Simulation summary

Compound & Symmetry & Method & Remark & Formation energy per atom [eV/atom] \\
\hline
Cd2SeTe & P-6m2 & revPBE & doubtful: it includes the strain energy of another functional's geometry & -0.4 \\